First-principles data

1. Au2AgZn (110) (P4/mmm), t_film = 10.4 Å: rVV10 (remark: doubtful) work function 4.8 eV
2. ScAl2 (11-20) (P6/mmm), t_film = 6.7 Å: mBEEF work function 4.4 eV
3. In2PbF4, neutral Pb_In center in a sheet, 28 atoms per supercell: vdW-DF2 (remark: doubtful) work function 3.1 eV
4. BaSr4Ca8 (C2/m), (110) surface, 10.3 Å film: PBEsol work function 2.7 eV
5. FeCr2S4 (001) (C2/m), t_film = 5.1 Å: HSE06 (remark: doubtful: the result may have an error that comes from the set-up or the analysis) work function 5.6 eV
6. Cs2HgBr (Cmcm), (001) surface, 7.7 Å film: HSE06 work function 1.9 eV
7. CaZnSn, (001) film, ~8 Å thick, indexed on the ordered crystal's axes: HSE06 (remark: doubtful: this k-mesh is coarse for a metal) work function 2.6 eV
8. Mg2Rh3In (Cmmm), (100) surface, 11.0 Å film: HSEsol work function 4.4 eV
9. Pd5Au7, (100) film, ~13 Å thick ({10-12} of the parent hexagonal lattice): r²SCAN work function 5.2 eV
10. Ni8Ga2Sb, (001) film, ~11 Å thick, indexed on the ordered crystal's axes: PBEsol work function 4.6 eV
11. Au3Sn2 (010) (Fdd2), t_film = 7.0 Å: r²SCAN work function 4.5 eV
12. PdNiSn4 (P21/c), (010) surface, 13.9 Å film: HSE06 work function 4.2 eV